ordered Mg0.5Zn0.5Cu (P4/mmm) was studied in DFT (r2SCAN), where its ρλ along the c-axis equals 7.932 10⁻¹⁶ Ω m². AgMgSi2Sr (I-4m2) was studied in DFT (r2SCAN), where its ρλ along the c-axis equals 23.66 10⁻¹⁶ Ω m². Within DFT (r2SCAN), CuGaZn (P4/nmm) is found to have a ρλ along the c-axis of 9.327 10⁻¹⁶ Ω m². Within DFT-PBEsol, MoZr4 (I4/m) (on the lattice of Ti4Mo) is found to have a ρλ along the c-axis of 5.095 10⁻¹⁶ Ω m². Within DFT (r2SCAN), LaScNi2Ga2 (P-3m1) (on the lattice of LaScNi2Sn2) (remark: doubtful: a control may not isolate what it is meant to, or may not be quite as described) is found to have a ρλ along the c-axis of 19.91 10⁻¹⁶ Ω m². Within DFT (r2SCAN), AuCu2In2 (P3m1) is found to have a ρλ along the c-axis of 15.80 10⁻¹⁶ Ω m². Y3Pd2Ga (P4/mmm) was studied in DFT (r2SCAN), where its ρλ along the c-axis equals 18.19 10⁻¹⁶ Ω m². YAu2In2 (I4/mmm) was studied in DFT-PBEsol, where its ρλ along the c-axis equals 19.28 10⁻¹⁶ Ω m². Within DFT (r2SCAN), NbRu2 (P-6m2) is found to have a ρλ along the c-axis of 14.66 10⁻¹⁶ Ω m². Within DFT (r2SCAN), RuW2 (P4/mmm) is found to have a ρλ along the c-axis of 8.563 10⁻¹⁶ Ω m². Within DFT-PBEsol, Hf2Mo (P4/mmm) (on the lattice of Ta2Mo) is found to have a ρλ along the c-axis of 9.168 10⁻¹⁶ Ω m². Within DFT (r2SCAN), tetragonal BaNi2As2 (I4/mmm) is found to have a ρλ along the c-axis of 29.47 10⁻¹⁶ Ω m². ZrGa2In (P4/mmm) was studied in DFT-PBEsol, where its ρλ along the c-axis equals 10.77 10⁻¹⁶ Ω m². Within DFT-PBEsol, AlIn2P3 (P-3m1) (-3% biaxial strain in the (0001) plane) is found to have a ρλ along the c-axis of 13.01 10⁻¹⁶ Ω m², a strain energy per atom of 15.13 meV per atom and a mean biaxial stress (tension positive) of -4.189 GPa. Cu5In (P-6m2) was studied in DFT (r2SCAN), where its ρλ along the c-axis equals 9.960 10⁻¹⁶ Ω m². AuLuSi (P63/mmc) was studied in DFT-PBEsol, where its ρλ along the c-axis equals 11.35 10⁻¹⁶ Ω m², its VRH Poisson's ratio equals 0.293, its isotropic aggregate VP equals 3.992 km/s, its transverse sound velocity vt of the polycrystalline aggregate equals 2.160 km/s and its Debye temperature from elastic constants equals 268.5 K.